compound  system  theory  remark  result
gaseous TiHCl  name: chlorohydridotitanium  CCSD(T)//ωB97X-D3(BJ)  not checked against measurements  vertical ionisation energy (VIE) 8.09 eV; adiabatic IP 7.78 eV; vertical electron affinity (VEA) 0.88 eV
gaseous CoCl2(C2H4)  name: dichloro(ethylene)cobalt  PBE0-D3(BJ)//ωB97X-D3(BJ)  not checked against measurements  vertical ionisation energy (VIE) 9.44 eV; vertical electron affinity (VEA) 1.93 eV; adiabatic electron affinity (EA_a) 2.52 eV; VDE of the anion 3.00 eV
gaseous Co(CO)2(NO)  name: dicarbonyl(nitrosyl)cobalt  ωB97M-V//ωB97X-D3(BJ)  spin-contaminated; not a one-electron transition, so may not be a spectrum's first strong band  vertical ionisation energy (VIE) 7.85 eV
gaseous IrI4  name: iridium tetraiodide  r2SCAN-D4//ωB97X-D3(BJ)  not checked against measurements  vertical ionisation energy (VIE) 7.90 eV; adiabatic IP 7.79 eV